Task: estimate the scalar-relativistic CCSD(T) result for a single gas-phase pair of neutral Sc and Os atoms (lowest potential curve found, separated-atom asymptote set to zero) (remark: not checked against measurements).
Answer: interatomic potential energy U(r) at r = 0.45 Å 2896.2 eV, interatomic potential energy U(r) at r = 0.5 Å 2080.7 eV, interatomic potential energy U(r) at r = 0.6 Å 1145.1 eV, interatomic potential energy U(r) at r = 0.7 Å 654.3 eV, interatomic potential energy U(r) at r = 0.8 Å 376.3 eV and interatomic potential energy U(r) at r = 0.9 Å 220.0 eV

Task: estimate the PBEsol + non-self-consistent spin-orbit coupling on rescaled r²SCAN geometries result for a free-standing 1.07 nm diameter [110] nanowire of cubic rhodium monosilicide (RhSi) (P2_13) (46 atoms/cell, cell formula Rh23Si23, 300 K, I ∥ wire axis) (remark: not checked against measurements).
Answer: ballistic conductance Gb 1.68 G₀, ballistic conductance per unit area 0.146 ×10¹⁵ S/m², Sharvin conductance per unit area relative to the bulk value 1.48 and (σ/τ)/(σ/τ)_bulk at equal constant τ 0.683

Task: estimate the ωB97M-V//ωB97X-D3(BJ) result for RuO2F⁺ formation from gaseous RuO3F⁺ by neutral loss of O (remark: not checked against measurements; unsure, as CCSD(T) disagrees; the double hybrid and the other functionals disagree; a ground state's spin is unsure).
Answer: 0 K dissociation energy 3.22 eV

Task: estimate the r²SCAN+rVV10 result for Y/Nb co-doped tetragonal HfO2 (P42/nmc) with 3.12% Y and 3.12% Nb on the cation sites (unstressed, disorder represented by a single Hf30YNbO64 quasirandom cell) (remark: not checked against measurements).
Answer: calculated bandgap (counting any defect levels) 3.86 eV

Task: estimate the LAK on r²SCAN geometries result for an O atom (bonded to 3 Ga; 3.70 Å from the defect) at an O vacancy (charge +2; the missing O was bonded to 3 Ga; nearest metals Ga at 2.0 Å, Ga at 2.1 Å, Ga at 2.7 Å, Ga at 3.0 Å and Ga at 3.0 Å) in amorphous-phase Ga2O3 (remark: such values missed their lab check; a learned potential made the glass).
Answer: ¹⁷O C_Q 5.06 MHz

Q: What does ωB97M-V//ωB97X-D3(BJ) give for gaseous SnOI2 (name: diiodooxotin)?
A: The contribution of oxygen 2p atomic orbitals to the molecular orbital holding the excess electron in the relaxed anion is 55 %, the contribution of iodine 5p atomic orbitals to the molecular orbital holding the excess electron in the relaxed anion is 18 %, the contribution of tin 5s atomic orbitals to the molecular orbital holding the excess electron in the relaxed anion is 15 %, the contribution of tin 5p atomic orbitals to the molecular orbital holding the excess electron in the relaxed anion is 9 % and the r.m.s. radius of the attached electron's orbital in the geometry-optimised anion is 2.2 Å.

Task: estimate the transition-state theory on ωB97M-V//r²SCAN+rVV10 result for HfCl4 adsorbed on a full inhibitor layer of (dimethylamino)trimethylsilane (bound by SiMe3(NMe2) + H* → SiC3H9* + C2H7N; 3.4 per nm²), less one molecule per cell, on a-TiO2 (4.1 OH/nm²) (lateral cell area: 1.46 nm²) (remark: not checked against measurements; one patch of a glass that a learned potential made; with estimated vibrations).
Answer: Arrhenius parameter Ea of molecular desorption at 250 °C 1.97 eV, decadic logarithm of the molecular desorption rate constant in s⁻¹ at 150 °C -5.0, decadic logarithm of the molecular desorption rate constant in s⁻¹ at 250 °C -0.5 and decadic logarithm of the molecular desorption rate constant in s⁻¹ at 350 °C 2.5

Task: estimate the scalar-relativistic CCSD(T) result for an isolated pair of neutral Na and Lu atoms (lowest electronic state found, relative to the separate atoms) (remark: not checked against measurements).
Answer: interatomic potential energy U(r) at r = 0.25 Å 7468.1 eV, interatomic potential energy U(r) at r = 0.3 Å 4793.8 eV, interatomic potential energy U(r) at r = 0.35 Å 3167.9 eV, interatomic potential energy U(r) at r = 0.4 Å 2179.9 eV, interatomic potential energy U(r) at r = 0.45 Å 1551.8 eV and interatomic potential energy U(r) at r = 0.5 Å 1129.0 eV